[GGA-PBEsol] Al2AsSb in P3m1: elastic stiffness constant C33 = 126.3 GPa, elastic stiffness constant C44 = 25.69 GPa, VRH Poisson's ratio = 0.276, HV (empirical estimate) = 4.818 GPa, polycrystalline longitudinal elastic wave velocity vl = 5.082 km/s, polycrystalline transverse sound velocity = 2.825 km/s
[Stillinger-Weber (force field)] hawleyite (cadmium(II) sulfide), strained +4.5% in shear between [110] and [001]: energy difference ΔE with respect to the unstrained lattice = 7.305 meV atom⁻¹, shearing stress (τ) = 2.092 GPa